A Ga atom (bonded to 4 O and 1 H; to 4 O without the defect; 1.68 Å from the defect) at interstitial H (charge -1; as H on metal; nearest metals Zn at 1.7 Å, Ga at 1.7 Å, Ga at 3.1 Å, In at 3.4 Å and In at 3.4 Å) in glassy InGaZnO₄ was studied in HSE06 on r2SCAN geometries (remark: such values missed their lab check; a learned potential made the glass; usually not the lowest form at this charge; includes a lasting rearrangement of the glass; the sign means little, as η is near 1), where its C_Q(⁷¹Ga) equals 20.8 MHz.